Calculations on a surface O atom (bonded to 2 Ti, and to Al of the adsorbate; 0.1 Å above the adsorbate-free surface's top heavy atom; one of 2 alike) beside the adsorbed product of the step AlMe2* → AlMe* + Me* (earlier: AlMe3 monomer dissociates at its bond to Me) on clean anatase-TiO2(101) slab (surface coverage 0.86 nm⁻²) with r2SCAN+rVV10 (remark: the product may have lower forms) yield a d_min(O–Ti) of 1.96 Å, a largest bond length d(O–Ti) of 2.00 Å and an oxygen–aluminum bond distance to the adsorbate of 1.78 Å.

With LAK on r2SCAN geometries, we obtain for a Zn atom (bonded to 4 O; 3.56 Å from the defect) at an O vacancy holding two H (charge 0; as two H on metals; the missing O was bonded to 2 In and 2 Zn; nearest metals In at 2.2 Å, In at 2.2 Å, Zn at 2.4 Å, Zn at 3.1 Å and Zn at 3.1 Å) in amorphous In-Ga-Zn oxide (In:Ga:Zn = 2:1:3) (remark: such values missed their lab check; a learned potential made the glass) a ⁶⁷Zn C_Q of 22.7 MHz.